DFT results

AgPd2Te4 (#10) by r2SCAN+rVV10 => interband ε2 at 0.5 eV 41, interband ε2 at 0.75 eV 47, interband ε2 at 1 eV 45, interband ε2 at 1.25 eV 42, interband ε2 at 1.5 eV 31, interband ε2 at 2 eV 20
SrPtAl2Ge (#107) by r²SCAN => interband ε2 at 3 eV 16, interband ε2 at 5 eV 7.9
Cu5ZnGa2 (#139) by r²SCAN => interband ε2 at 3 eV 7.7, interband ε2 at 5 eV 7.1
Dy3Ni6Si2 (Im-3m) by r²SCAN => interband ε2 at 0.5 eV 86, interband ε2 at 0.75 eV 60, interband ε2 at 1 eV 28, interband ε2 at 1.25 eV 23, interband ε2 at 1.5 eV 36, interband ε2 at 2 eV 27
Ta2RhC (#166) by r²SCAN => interband ε2 at 0.5 eV 68, interband ε2 at 0.75 eV 62, interband ε2 at 1 eV 51, interband ε2 at 1.25 eV 26, interband ε2 at 1.5 eV 21, interband ε2 at 2 eV 23
TiNi4Zn3 (#51) by r²SCAN => interband ε2 at 3 eV 15, interband ε2 at 5 eV 6.6
Au7Zn2Al2 (#44) by r²SCAN => interband ε2 at 0.5 eV 145, interband ε2 at 0.75 eV 64, interband ε2 at 1 eV 45, interband ε2 at 1.25 eV 31, interband ε2 at 1.5 eV 24, interband ε2 at 2 eV 16
ScPt5 (Cmmm) by r²SCAN => interband ε2 at 3 eV 16, interband ε2 at 5 eV 8.9
Ba3Ge2Si2 (#12) by r²SCAN => interband ε2 at 0.5 eV 40, interband ε2 at 0.75 eV 24, interband ε2 at 1 eV 17, interband ε2 at 1.25 eV 13, interband ε2 at 1.5 eV 9.6, interband ε2 at 2 eV 10
Sc2Zn3Sn3 (#47) by r²SCAN => interband ε2 at 0.5 eV 88, interband ε2 at 0.75 eV 47, interband ε2 at 1 eV 33, interband ε2 at 1.25 eV 31, interband ε2 at 1.5 eV 34, interband ε2 at 2 eV 31
Ta5RhIr4 (#123) by r²SCAN => interband ε2 at 0.5 eV 38, interband ε2 at 0.75 eV 18, interband ε2 at 1 eV 11, interband ε2 at 1.25 eV 6.8, interband ε2 at 1.5 eV 7.6, interband ε2 at 2 eV 15
GdMn4Al8 (#139) by r²SCAN => interband ε2 at 3 eV 16, interband ε2 at 5 eV 11
Rh2PdB2 (#9) by r²SCAN => interband ε2 at 3 eV 13, interband ε2 at 5 eV 11
Zn2InGa2 (#127) by r²SCAN => interband ε2 at 3 eV 3.5, interband ε2 at 5 eV 0.92
MgCr4S8 (#216) by r²SCAN => interband ε2 at 3 eV 8.4, interband ε2 at 5 eV 7.0
SrLaIr (P21/m) by r²SCAN => interband ε2 at 0.5 eV 49, interband ε2 at 0.75 eV 39, interband ε2 at 1 eV 31, interband ε2 at 1.25 eV 25, interband ε2 at 1.5 eV 15, interband ε2 at 2 eV 8.8